DFT results

SnGaY2Ge (Cm) by WC -> density of states within about 0.4 eV of the Fermi level 0.513 states/eV per atom
MgWRh6 (P4/mmm), Mo substituting for W, 1 in 4 by DFT (PBEsol) -> density of states within about 0.4 eV of the Fermi level 0.847 states/eV per atom
ZnAgZr4 (P4/mmm), neutral zirconium-site vacancy (V_{Zr}) (13-fold site), periodic cell with 24 atoms by BEEF-vdW -> density of states within about 0.4 eV of the Fermi level 0.842 states/eV per atom
Co4Ir2TaTi (Pmm2), neutral cobalt-site vacancy (V_{Co}) (site 2 of 4), periodic cell with 32 atoms by mBEEF -> density of states within about 0.4 eV of the Fermi level 0.594 states/eV per atom, spin polarisation near the Fermi level -46.79 %, net spin moment of the cell 16.21 μB, largest spin moment on one atom 1.405 μB
Au5Ag (P4/mmm), neutral Au vacancy (site 2 of 3), 24-atom cell by r²SCAN-L -> density of states within about 0.4 eV of the Fermi level 0.297 states/eV per atom
Ti5C3P2 (R-3m), neutral antisite phosphorus on the carbon sublattice (P_{C}) (site 2 of 2), periodic cell with 40 atoms by DFT (r2SCAN) -> density of states within about 0.4 eV of the Fermi level 0.384 states/eV per atom
NiRuTi2Ge2 (Pmn2_1), indium substitutional on germanium (In_{Ge}) (next to 1 Ni, 3 Ru and 5 Ti), substitution level 1/8 by OFR2 -> density of states within about 0.4 eV of the Fermi level 0.686 states/eV per atom
Ti3Cu (Pm-3m), W substituting for Ti, 1 in 24 by DFT (PBEsol) -> density of states within about 0.4 eV of the Fermi level 1.393 states/eV per atom
ZnPd4Ti2Mg (R-3m), neutral zinc-site vacancy (V_{Zn}), periodic cell with 32 atoms by hybrid DFT (HSE06) -> density of states within about 0.4 eV of the Fermi level 0.629 states/eV per atom
perovskite strontium ferrate(IV), antimony substitutional on iron (Sb_{Fe}), substitution level 1/7 by hybrid DFT (HSE06) -> density of states within about 0.4 eV of the Fermi level 0.068 states/eV per atom, spin polarisation near the Fermi level 99.76 %, net spin moment of the cell 25 μB, largest spin moment on one atom 3.722 μB
Ta3B2 (P4/mbm), cadmium substitutional on tantalum (Cd_{Ta}) (6-fold site), substitution level 1/24 by DFT (PBEsol) -> density of states within about 0.4 eV of the Fermi level 0.322 states/eV per atom
CaYPt4Sn2 (P-6m2), Ag substituting for Pt (next to 3 Ca, 4 Pt, 3 Sn and 1 Y), 1 in 16 by DFT (PBEsol) -> density of states within about 0.4 eV of the Fermi level 0.472 states/eV per atom
In3As2Sb (P-3m1), neutral antisite antimony on the arsenic sublattice (Sb_{As}), periodic cell with 24 atoms by HSE12s -> density of states within about 0.4 eV of the Fermi level 0.423 states/eV per atom
Y3ZrRh4 (P4/mmm), neutral Zr vacancy, 32-atom cell by DFT (PBEsol) -> density of states within about 0.4 eV of the Fermi level 0.514 states/eV per atom
Zr4NiCu (I422), Nb substituting for Zr, 1 in 16 by HISS (remark: doubtful: the cells may differ in a second way, such as a distortion that only some of them made, so their differences needn't come from the stated change) -> density of states within about 0.4 eV of the Fermi level 0.736 states/eV per atom
RhV (P4/mmm), hafnium substitutional on vanadium (Hf_{V}), substitution level 1/16 by DFT (PBEsol) -> density of states within about 0.4 eV of the Fermi level 1.054 states/eV per atom